Calculated properties

r²SCAN+U gives NaFe(PO4)F in Pbcn a mean Bader atomic volume of sodium of 9.1 Å³, a mean Bader atomic volume of iron of 7.7 Å³, a mean Bader atomic volume of phosphorus of 2.8 Å³, a mean Bader atomic volume of oxygen of 16.8 Å³ and a mean Bader atomic volume of fluorine of 13.6 Å³.
r2SCAN meta-GGA predicts that Li2HgPdF8 in Cmmm has an average electron effective mass of 14.00 mₑ.
r2SCAN meta-GGA gives aluminum phosphate in C2 a mean Bader atomic volume of aluminum of 3.5 Å³, a mean Bader atomic volume of phosphorus of 2.7 Å³ and a mean Bader atomic volume of oxygen of 18.9 Å³.
r2SCAN meta-GGA predicts that Ta2FePt in P4/mmm has a maximum spin moment within an atomic sphere of 1.63 μ_B.
r2SCAN meta-GGA gives BaMg2Ga2 in I4/mmm a reflectivity (450 nm) of 50 %, a reflectivity (550 nm) of 55 %, a reflectivity (633 nm) of 58 % and a reflectivity (650 nm) of 59 %.
r2SCAN meta-GGA gives V5W4Mn in P4/mmm a V–Mn nearest-neighbor distance of 2.62 angstrom and a V–W nearest-neighbor distance of 2.64 angstrom.
r²SCAN shifted to the HSE06 gap gives Ba3ErRu2O9 in P6_3/mmc a no(589 nm) of 2.05 and an index of refraction along c at a wavelength of 589 nm of 2.87.
r2SCAN meta-GGA predicts that Ho2Co3Ge5 in C2/c has a Co–Ge nearest-neighbor distance of 2.29 angstrom and a Ho–Ge nearest-neighbor distance of 2.86 angstrom.
r2SCAN meta-GGA gives RhCuAuZn in Pmmm an EFG Vzz (Rh) of -3.06 ×10²¹ V/m², a ηQ(Rh) of 0.57, an EFG Vzz (Cu) of 2.32 ×10²¹ V/m², a ηQ(Cu) of 0.33, a magnitude of the Cu quadrupole coupling constant of 12.4 MHz and a highest NQR transition frequency for Cu of 6.30 MHz.
r²SCAN+rVV10 gives C22H32Na2O16 in P-1 an enthalpy of formation of -0.65 eV atom⁻¹.
r2SCAN meta-GGA predicts that YCu11Ga in C2/m has a stiffness matrix element C46 of -2.7 GPa.
r2SCAN meta-GGA predicts that Hf4PtN2 in Cmcm has a PDOS(EF) of hafnium 5d orbitals per eV per atom of Hf of 0.54, a PDOS(EF) of platinum 5d orbitals per eV per atom of Pt of 0.34 and a PDOS(EF) of nitrogen 2p orbitals per eV per atom of N of 0.088.
r2SCAN meta-GGA gives AuTiS2 in P6_3/mmc a maximum spin moment within an atomic sphere of 0.66 μ_B.
r2SCAN meta-GGA predicts that Ag5Al2 in C2/m has an average volume per atom of 16.6 Å³ per atom.
r²SCAN+U predicts that Ba5Pu2O12 in P-1 has a Pu–O nearest-neighbor distance of 1.97 angstrom and a Ba–O nearest-neighbor distance of 2.52 angstrom.
r²SCAN+rVV10 gives CsCeTe4 in P4/nbm a Js of 0.050 T.
r2SCAN meta-GGA gives Ba2Mg3GaSn4 in P-4m2 a reflectivity (450 nm) of 56 %, a reflectivity (550 nm) of 53 %, a reflectivity (633 nm) of 51 % and a reflectivity (650 nm) of 51 %.
r²SCAN+U+rVV10 predicts that NaCu2HgCl6 in C2/c has an EFG Vzz (Na) of -0.45 ×10²¹ V/m², a ηQ(Na) of 0.38, a magnitude of the Na quadrupole coupling constant of 1.13 MHz, a highest NQR transition frequency for Na of 0.581 MHz, an EFG Vzz (Cu) of -9.66 ×10²¹ V/m² and a ηQ(Cu) of 0.90.
r²SCAN+rVV10 predicts that Tl2MnSiSe4 in I-42m has an absolute value of the spin moment μS at the Mn site (SOC included) of 4.30 μ_B.
r2SCAN meta-GGA predicts that Sr3Al3Ge2 in Cmcm has an Im ε_inter at ħω = 3 eV of 14 and an Im ε_inter at ħω = 5 eV of 5.5.
r²SCAN+rVV10 gives C10H10Cu3N4O12 in P2_1/c an O–H nearest-neighbor distance of 0.98 angstrom, a C–H nearest-neighbor distance of 1.08 angstrom, a C–O nearest-neighbor distance of 1.24 angstrom, a minimum N–N interatomic distance of 1.32 angstrom, a C–N nearest-neighbor distance of 1.36 angstrom and a Cu–O nearest-neighbor distance of 1.93 angstrom.
r2SCAN meta-GGA gives YFe4In in F-43m an Im ε_inter at ħω = 3 eV of 13 and an Im ε_inter at ħω = 5 eV of 9.3.
r²SCAN+rVV10 gives Y6BiSe5 in C2/m a real part of the dielectric constant at a wavelength of 633 nm of -1.7 and an Im(ε) at 633 nm of 3.1.
r²SCAN+rVV10 predicts that Cs2CuAmBr6 in Fm-3m has a Cu magnetic moment of -0.20 μ_B, an Am magnetic moment of 6.06 μ_B and a Br magnetic moment of -0.03 μ_B.